## MgHgTe2 (No. 122), (1 0 0) surface plane
DFT (r2SCAN) results
surface energy γ: 0.3 J m-2

## Ca2Mg2Al15 (R-3m), (01-12) surface
DFT (r2SCAN) results
work function: 3.9 eV

## SrAg2GeSe4 (I222), (001) surface
DFT (r2SCAN) results
surface energy γ: 0.3 J m-2

## Fe7Ge3 (C2/m)
DFT (r2SCAN) results
minimum site-exchange energy of two unlike atoms: 0.65 eV

## CuCd2InS4 (No. 82)
r²SCAN+rVV10 results
volumetric mass density: 4.82 g/cm³
energy above the convex hull of competing phases: 6 meV/atom
cohesive energy (E_coh): 3.42 eV/atom

## La3CdAlS7 (No. 173)
DFT (r2SCAN) results
remark: no self-trapped carrier was found
self-trapping energy of the hole polaron: 0.00 eV

## AcGe2 (No. 141)
DFT (r2SCAN) results
net magnetization: 0.0 μB per atom

## K2PdF5 (P4/mmm), (111) surface
HSE06, as a correction to r²SCAN+rVV10 results
HSE06 ionisation potential (IP): 7.40 eV
E_vac − E_C (HSE06): 4.56 eV

## HfCrSi (No. 62), (2 1 0) surface plane
DFT (r2SCAN) results
remark: on (210), N next to Cr and Hf, H to Cr
dissociation barrier of adsorbed NH3 (r2SCAN): 1.08 eV
E_TS(NH3 dissociation, r²SCAN): -0.231 eV

## UNi4Zn (No. 216)
DFT (r2SCAN) results
formation energy from the elements: -0.3 eV/atom

## Pd4Cu5Al (No. 166)
r²SCAN+rVV10 results
net magnetization: 0.0 μB per atom

## forsterite (dimagnesium silicate) (No. 62)
an optimally tuned hybrid (PBE-based) results
calculated difference between the minimum direct gap and the fundamental gap with the optimally tuned hybrid functional: 0.00 eV
tuned short-range exact-exchange mixing parameter: 36.8 %
spread Ω of the Wannier function used in the optimal tuning: 0.83 Å²